AlH(CH3)I adsorbed on Al-terminated Al3Ta(110)
functional: detailed balance with unit sticking on optB88-vdW//rev-vdW-DF2
remark: the same calculation in rev-vdW-DF2 missed its lab check on binding energies
lg(k_des/s⁻¹) at T = 200 °C: -3.8
lg(k_des/s⁻¹) at T = 300 °C: -0.1
lg(k_des/s⁻¹) at T = 400 °C: 2.5

CH₂CH₂CH₂CH₂CH₂ ring adsorbed on Cu(111)
functional: detailed balance with unit sticking on rev-vdW-DF2
remark: this method missed its lab check on binding energies
lg(k_des/s⁻¹) at T = 200 °C: 11.1
lg(k_des/s⁻¹) at T = 300 °C: 11.8
lg(k_des/s⁻¹) at T = 400 °C: 12.3